First-principles data

slab model of the tetragonal HfO₂ (112) surface (P42/nmc, free-standing, 8 cation layers), indexed to lattice parameters 3.6, 3.6 and 5.2 Å, peroxo groups on both faces, from 1 added O per 36 Å² cell on each | one-shot HSE06 on r2SCAN+rVV10 orbitals and geometries (remark: not checked against measurements; the k-mesh can miss a band edge) | ionisation energy I (mean of top and bottom faces) 7.72 eV | electron affinity χ (two-surface average) 2.10 eV | computed band gap (counting any surface states) 5.61 eV
Pbcn Hf₀.₅Zr₀.₅O₂ (011) slab in vacuum (8 cation layers), 4.9 x 5.7 x 5.2 Å reference cell for hkl, interleaved Hf and Zr planes, top and bottom surfaces each with 3 H₂O adsorbed per 38 Å² cell | one-shot HSE06 on r2SCAN+rVV10 orbitals and geometries (remark: this method missed its lab check; sensitive to the arrangement of H; the k-mesh can miss a band edge) | ionisation energy from the bulk band edge (face with the higher vacuum level) 7.50 eV | IP (bulk VBM, lower-vacuum-level side) 7.25 eV